DFT results

At the r²SCAN+rVV10 on r²SCAN geometries level, interstitially incorporated Sn in amorphous Si4O5N2 (average of the lowest-energy sites of the cells) (remark: not checked against measurements; a learned potential made the glass; charge or spin leaves the guest in some cells) shows a transition level above valence band (+2/+1) of 1.63 eV and a transition level above valence band (+1/0) of 2.12 eV.
According to r²SCAN+rVV10 with HSE06 band edges, Mo incorporated on the Ge sublattice in ordered GeSe0.75S0.25 [P-1] (at the 2i position of the ordered alloy, a site surrounded by 1 S and 2 Se atoms at 2.53 Å on average) (remark: less sure for a partly filled d or f shell) has a transition level above valence band (+1/0) of 0.68 eV, a transition level below conduction band (+1/0) of 0.77 eV, a transition level above valence band (0/-1) of 0.92 eV and a transition level below conduction band (0/-1) of 0.53 eV.
At the DD-r²SCAN level, Ni incorporated on the Ti sublattice in anatase (titania) (M_tot = 1 μ_B at q = -1, M_tot = 2 μ_B at q = -2) shows a transition level above valence band (-1/-2) of 1.63 eV and a transition level below conduction band (-1/-2) of 2.34 eV.
According to hybrid DFT (HSE06), N incorporated on the O sublattice in ordered Mg0.5Zn0.5O [Pmc21] (ordered alloy, 2a site coordinated by 2 Mg and 2 Zn at an average distance of 1.98 Å) (remark: the host's gap may be too narrow; not checked against measurements) has a transition level above valence band (+3/0) of 0.95 eV, a transition level below conduction band (+3/0) of 2.91 eV, a transition level above valence band (0/-1) of 2.35 eV and a transition level below conduction band (0/-1) of 1.51 eV.
According to DD-RSH-CAM, H incorporated on the F sublattice in orthorhombic yttrium trifluoride (Wyckoff site 8d, coordinated by 3 Y and 8 F at an average distance of 2.55 Å) (remark: the host's gap may be too wide) has a transition level above valence band (+2/0) of 7.38 eV and a transition level below conduction band (+2/0) of 6.14 eV.
According to DD-r²SCAN, interstitial H next to interstitial O in zinc-blende SiGe [F-43m] (an ordered alloy, net spin 0 μB at charge +1 and 1 μB at charge 0, in a metastable form at charge +1) (remark: one charge is never the lowest (negative U)) has a transition level above valence band (+1/0) of 0.68 eV and a transition level below conduction band (+1/0) of 0.42 eV.
According to PBEsol on r²SCAN geometries, one extra Ge atom in amorphous SiC:H containing 42% H (average of the lowest-energy sites of the cells) (remark: not checked against measurements; the glass is a bond-switching model; charge or spin leaves the guest in some cells; a charge between them is left out, as it didn't stay on the guest; inside a band) has a transition level above valence band (+2/0) of -0.11 eV.
At the DD-r²SCAN level, P incorporated on the O sublattice in ZnO (zinc(II) oxide) (M_tot = 1 μ_B at q = +2, M_tot = 0 μ_B at q = +1) (remark: one charge is never the lowest (negative U)) shows a transition level above valence band (+2/+1) of 1.62 eV and a transition level below conduction band (+2/+1) of 1.73 eV.
According to DD-r²SCAN, Ga incorporated on the Al sublattice neighboring Si incorporated on the Al sublattice in theta-aluminium oxide (lowest-energy configuration for each charge state) (remark: not checked against measurements) has a transition level above valence band (+1/-1) of 7.20 eV, a pressure coefficient of the transition level's height above the valence band (+1/-1) of 17 meV/GPa and a pressure coefficient of the transition level's depth below the conduction band (+1/-1) of 28 meV/GPa.
At the HISS level, As incorporated on the Si sublattice neighboring C incorporated on the O sublattice in quartz (silicon dioxide) [P3221] (net spin moment: 2 μB for charge +3, 1 μB for charge +2, metastable defect configuration for charge +2) (remark: it has rearranged away from the named sites; one charge is never the lowest (negative U); the same atoms are lower as another defect; the spin is unsure; the pair isn't bound at some charges; an unsure charge correction; this method missed its lab check) shows a transition level above valence band (+3/+2) of 1.52 eV and a transition level below conduction band (+3/+2) of 7.45 eV.
According to DD-RSH-CAM, Pd incorporated on the As sublattice in As2Se3 (arsenic(III) selenide) [C2/m] (4i Wyckoff site, 3 Se neighbours, mean distance 2.47 Å) (remark: less sure for a partly filled d or f shell; this method missed its lab check) has a transition level above valence band (+1/-1) of 0.39 eV, a transition level below conduction band (+1/-1) of 0.55 eV, a transition level above valence band (-1/-2) of 0.48 eV and a transition level below conduction band (-1/-2) of 0.45 eV.
At the r²SCAN with HSE06 band edges level, Pd incorporated on the Al sublattice in ordered In0.125Al0.875N [Cm] (ordered-alloy cell, site 2a, N coordination number 4, mean interatomic distance to these N atoms 1.91 Å) (remark: less sure for a partly filled d or f shell; an unsure finite-size correction; the host's gap may be too narrow) shows a transition level above valence band (-2/-3) of 4.14 eV and a transition level below conduction band (-2/-3) of 0.39 eV.